Relaxed structures from a DFT study of the reaction Si2H6* + F* → SiH3SiH2* + HF* on Si-terminated C54-TiSi2(111) precovered with 15.4 F per nm²

They can include metastable forms and reference structures, such as a clean host or a free molecule. Learned potentials proposed many of the starting structures, and made any amorphous part.

A slab (F21Si48Ti24), relaxed in rev-vdW-DF2 with the first 30 atoms held:
93
Lattice="11.8869 0 0 -3.2621 11.4608 0 0 0 27.5" pbc="T T F"
Si 0.07 2.651 6
Si 6.014 2.651 6
Si 2.945 6.471 6
Si 8.889 6.471 6
Si -0.123 10.292 6
Si 5.82 10.292 6
Si 3.042 1.896 6.934
Si 8.986 1.896 6.934
Si -0.026 5.716 6.934
Si 5.917 5.716 6.934
Si 2.849 9.536 6.934
Si 8.792 9.536 6.934
Ti 5.072 0.384 7.256
Ti 11.016 0.384 7.256
Ti 2.004 4.204 7.256
Ti 7.947 4.204 7.256
Ti -1.065 8.024 7.256
Ti 4.879 8.024 7.256
Ti -0.968 3.448 8.19
Ti 4.975 3.448 8.19
Ti 1.907 7.269 8.19
Ti 7.85 7.269 8.19
Ti -1.162 11.089 8.19
Ti 4.782 11.089 8.19
Si 1.062 1.936 8.512
Si 7.005 1.936 8.512
Si 3.937 5.757 8.512
Si 9.88 5.757 8.512
Si 0.868 9.577 8.512
Si 6.812 9.577 8.512
Si 3.969 1.139 9.41
Si 9.96 1.213 9.423
Si 0.924 5.024 9.414
Si 6.903 5.034 9.401
Si 3.801 8.818 9.424
Si -2.103 8.847 9.453
Si 2.828 3.465 9.614
Si 8.864 3.472 9.724
Si -0.147 7.262 9.661
Si 5.756 7.274 9.667
Si 2.72 11.12 9.717
Si 8.646 11.051 9.675
Si 5.586 10.282 10.603
Si -0.044 2.658 10.689
Si 6.064 2.727 10.677
Si 2.835 6.456 10.733
Si 8.829 6.537 10.701
Si -0.167 10.302 10.702
Ti 4.9 4.981 10.893
Ti 1.977 1.126 11.009
Ti -1.073 4.991 11.012
Ti 1.855 8.8 11.009
Ti 7.989 1.205 11.056
Ti 7.747 8.882 11.074
Si 3.948 2.728 11.677
Ti -1.114 8.043 11.841
Ti 4.905 0.327 11.945
Ti 10.861 0.306 11.853
Ti 1.828 4.076 11.94
Ti 7.794 4.246 11.947
Si 6.735 6.561 11.897
Ti 4.681 7.936 11.962
Si 0.856 6.471 12.167
Si 9.883 2.671 12.269
Si -2.069 10.293 12.258
Si 3.876 10.447 12.289
F 7.308 10.021 12.755
F 2.076 1.335 13.38
Si 7.121 1.756 13.381
Si 10.141 5.613 13.391
F 0.702 3.261 13.553
F -2.045 7.263 13.649
F 0.664 10.875 13.623
Si 0.431 1.561 13.668
F 6.847 3.4 13.687
F 3.694 6.93 13.732
Si 0.26 9.222 13.714
F 5.521 1.332 13.756
F 8.584 5.173 13.835
F 9.942 2.838 13.934
F 1.863 8.787 13.864
F -2.221 10.528 13.906
F 2.774 4.643 13.996
Si 2.241 6.203 14.037
F 5.533 8.508 14.051
Si 4.915 10.005 14.381
F -0.909 5.319 14.727
F 7.743 1.335 14.8
F 6.168 10.795 14.95
F 0.306 1.441 15.248
F -0.21 9.072 15.23
F 1.942 6.486 15.56
F 3.916 9.78 15.592
